{"formula": "BaBrS", "sg": "C2/m, #12", "xc": "DFT-HSE06", "formation energy per atom [eV/atom]": -1.9}
{"formula": "Sr₃Mg₂Ag₂Bi₄ intermetallic", "sg": "P3̄m1, #164", "xc": "DFT-PBEsol", "formation energy per atom [eV/atom]": -0.6}
{"formula": "lanthanum tin oxide (La₃SnO₂)", "sg": "I4/mmm, #139", "xc": "DFT-HSE06", "remark": "doubtful: it includes the strain energy of another functional's geometry", "formation energy per atom [eV/atom]": -2.3}
{"formula": "strontium nickel selenide (SrNiSe₃)", "sg": "P6₃mc, #186", "xc": "MS2", "remark": "doubtful: it includes the strain energy of another functional's geometry", "formation energy per atom [eV/atom]": -0.9}